Simulation summary

## amorphous InGaZnO4 of low density (5.24 g/cm³), O atom (neighbours Ga at 1.82 Å (which has 3 O), Zn at 2.05 Å (4 O), Zn at 2.15 Å (4 O), In at 2.53 Å (5 O); 2.06 Å from the defect) at an O vacancy (charge +1; the missing O was bonded to 2 Ga and 1 Zn; nearest metals Ga at 1.6 Å, Ga at 1.8 Å, Zn at 2.0 Å, Zn at 3.1 Å and Ga at 3.7 Å)
HSE06 on r2SCAN geometries results
remark: not checked against measurements; a learned potential made the glass; this form is never the stable one in HSE06
A_iso(¹⁷O): -36.4 MHz
principal ¹⁷O HFCC (smallest in magnitude): -20.4 MHz
principal ¹⁷O HFCC (middle in magnitude): -20.7 MHz
largest-magnitude principal value of the ¹⁷O hyperfine tensor: -68.3 MHz